DFT results

1. In1 Mg1 S4 Sn1 Tl1 (#23): DFT-HSE06 average bond length from In to its 10 closest atoms 3.365 Å